Al₃CuNbW [R3m] | hybrid DFT (HSE06) | D(E) averaged from about 0.2 eV below to about 0.2 eV above EF 0.238 states/eV per atom